Compound & Case & Theory & Remark & Binding energy Eb of the chlorine 2p3/2 level with respect to the vacuum level of the surface without adsorbates (calibrated to one measured line) [eV] \\
\hline
AlN(10-10), with one F on each top Al and one H on each top N & Cl atom (in ClH2Si; bonded to Si) of reacted SiH2Cl2 (split into ClFH2Si (with F from the slab, with no bond to the surface) and Cl (on Al)), coverage 1.08 per nm² & PBEsol ΔSCF on r²SCAN+rVV10 geometries & its lab check passed, but had no case like this; other products may be lower & 206.22 \\